Calculations on the 155Gd Mössbauer spectrum of Gd2CI (space group P63/mmc) with r2SCAN yield an isomer shift δ at the Gd site referred to a source embedded in SmPd₃ of 0.40 mm/s, a signed quadrupole coupling constant (QCC) of Gd of 4.91 mm/s, a Vzz(Gd) of 11.2 ×10²¹ V/m² and an EFG asymmetry parameter η at the Gd site of 0.00.

Calculations on Gd-155 Moessbauer spectrometry of monoclinic GdPbF₅ (space group C2/c) with r2SCAN yield an isomer shift δ at the Gd site referred to a source embedded in SmPd₃ of 0.59 mm/s, a signed quadrupole coupling constant (QCC) of Gd of 4.95 mm/s, a Vzz(Gd) of 11.2 ×10²¹ V/m² and an EFG asymmetry parameter η at the Gd site of 0.00.

Calculations on Gd-155 Moessbauer spectrometry of tetragonal GdB₄ (space group P4/mbm) with r2SCAN yield an isomer shift δ at the Gd site referred to a source embedded in SmPd₃ of 0.65 mm/s, a signed quadrupole coupling constant (QCC) of Gd of -2.15 mm/s, a Vzz(Gd) of -4.89 ×10²¹ V/m² and an EFG asymmetry parameter η at the Gd site of 0.94.

Calculations on Gd-155 Moessbauer spectrometry of orthorhombic MoGdB₄ (space group Pbam) with r2SCAN yield an isomer shift δ at the Gd site referred to a source embedded in SmPd₃ of 0.52 mm/s, a signed quadrupole coupling constant (QCC) of Gd of -3.39 mm/s, a Vzz(Gd) of -7.70 ×10²¹ V/m² and an EFG asymmetry parameter η at the Gd site of 0.53.

With r2SCAN+rVV10, we obtain for Gd-155 Moessbauer spectrometry of orthorhombic MnGdRbS₃ (space group Cmcm) an isomer shift δ at the Gd site referred to a source embedded in SmPd₃ of 0.51 mm/s, a signed quadrupole coupling constant (QCC) of Gd of 3.86 mm/s, a Vzz(Gd) of 8.77 ×10²¹ V/m² and an EFG asymmetry parameter η at the Gd site of 0.50.

With r2SCAN, we obtain for Gd-155 Moessbauer spectrometry of tetragonal TiGdNaO₄ (space group P4/nmm) an isomer shift δ at the Gd site referred to a source embedded in SmPd₃ of 0.60 mm/s, a signed quadrupole coupling constant (QCC) of Gd of -9.57 mm/s, a Vzz(Gd) of -21.7 ×10²¹ V/m² and an EFG asymmetry parameter η at the Gd site of 0.00.

Calculations on Gd-155 Moessbauer spectrometry of tetragonal Gd₄Na₅Si₄O₁₆F (space group I-4) with r2SCAN yield an isomer shift δ at the Gd site referred to a source embedded in SmPd₃ of 0.56 mm/s, a signed quadrupole coupling constant (QCC) of Gd of -5.57 mm/s, a Vzz(Gd) of -12.7 ×10²¹ V/m² and an EFG asymmetry parameter η at the Gd site of 0.47.

Calculations on Gd-155 Moessbauer spectrometry of tetragonal Tc₂GdP₂ (space group I4/mmm) with r2SCAN yield an isomer shift δ at the Gd site referred to a source embedded in SmPd₃ of 0.48 mm/s, a signed quadrupole coupling constant (QCC) of Gd of -7.24 mm/s, a Vzz(Gd) of -16.4 ×10²¹ V/m² and an EFG asymmetry parameter η at the Gd site of 0.00.

Calculations on Gd-155 Moessbauer spectrometry of hexagonal Laves phase Os₂Gd with r2SCAN yield an isomer shift δ at the Gd site referred to a source embedded in SmPd₃ of 0.23 mm/s, a signed quadrupole coupling constant (QCC) of Gd of -0.82 mm/s, a Vzz(Gd) of -1.86 ×10²¹ V/m² and an EFG asymmetry parameter η at the Gd site of 0.00.

With r2SCAN+rVV10, we obtain for Gd-155 Moessbauer spectrometry of monoclinic CrGdBr₆ (space group C2) an isomer shift δ at the Gd site referred to a source embedded in SmPd₃ of 0.51 mm/s, a signed quadrupole coupling constant (QCC) of Gd of 2.46 mm/s, a Vzz(Gd) of 5.59 ×10²¹ V/m² and an EFG asymmetry parameter η at the Gd site of 0.34.

Calculations on Gd-155 Moessbauer spectrometry of monoclinic GdPb₂SbO₆ (space group C2/m) with r2SCAN yield an isomer shift δ at the Gd site referred to a source embedded in SmPd₃ of 0.49 mm/s, a signed quadrupole coupling constant (QCC) of Gd of -4.25 mm/s, a Vzz(Gd) of -9.66 ×10²¹ V/m² and an EFG asymmetry parameter η at the Gd site of 0.65.

With r2SCAN, we obtain for the 155Gd Mössbauer spectrum of TlGdW2O8 (space group C2/c) an isomer shift δ at the Gd site referred to a source embedded in SmPd₃ of 0.57 mm/s, a signed quadrupole coupling constant (QCC) of Gd of 5.19 mm/s, a Vzz(Gd) of 11.8 ×10²¹ V/m² and an EFG asymmetry parameter η at the Gd site of 0.40.

Calculations on Gd-155 Moessbauer spectrometry of cubic GdLiRb₂Cl₆ (space group Fm-3m) with r2SCAN+rVV10 yield an isomer shift δ at the Gd site referred to a source embedded in SmPd₃ of 0.50 mm/s and a signed quadrupole coupling constant (QCC) of Gd of 0.00 mm/s.

With r2SCAN, we obtain for Gd-155 Moessbauer spectrometry of tetragonal InPt₂GdSi (space group P4/nmm) an isomer shift δ at the Gd site referred to a source embedded in SmPd₃ of 0.55 mm/s, a signed quadrupole coupling constant (QCC) of Gd of 4.55 mm/s, a Vzz(Gd) of 10.3 ×10²¹ V/m² and an EFG asymmetry parameter η at the Gd site of 0.01.

Calculations on the 155Gd Mössbauer spectrum of GdBiO2I2 (space group P4mm) with r2SCAN+rVV10 yield an isomer shift δ at the Gd site referred to a source embedded in SmPd₃ of 0.52 mm/s, a signed quadrupole coupling constant (QCC) of Gd of 6.42 mm/s, a Vzz(Gd) of 14.6 ×10²¹ V/m² and an EFG asymmetry parameter η at the Gd site of 0.00.

Calculations on Gd-155 Moessbauer spectrometry of tetragonal Ga₅CoGd (space group P4/mmm) with r2SCAN yield an isomer shift δ at the Gd site referred to a source embedded in SmPd₃ of 0.56 mm/s, a signed quadrupole coupling constant (QCC) of Gd of -0.28 mm/s, a Vzz(Gd) of -0.64 ×10²¹ V/m² and an EFG asymmetry parameter η at the Gd site of 0.54.